First-principles data

According to HSE06, PtNiCo4Fe2B4 (space group Amm2, #38) has a theoretical VBM–CBM gap of 0.00 eV.